Computed values

Q: What does hybrid DFT (HSE06) give for SrSO₄ [P6₄22, No. 181]?
A: The calculated lowest direct bandgap is 7.29 eV and the calculated band gap including spin-orbit coupling is 7.29 eV.

Task: estimate the r2SCAN+rVV10 result for C₁₀H₁₇ON [P1, No. 1].
Answer: calculated lowest direct bandgap 5.68 eV

Q: What does DFT (r2SCAN) give for CsScSn₂F₈ [P1̄, No. 2]?
A: The calculated lowest direct bandgap is 3.69 eV and the calculated band gap including spin-orbit coupling is 3.38 eV.

Q: What does hybrid DFT (HSE06) give for KZn(CO₃)F [P6̄c2, No. 188]?
A: The calculated lowest direct bandgap is 6.30 eV and the calculated band gap including spin-orbit coupling is 6.30 eV.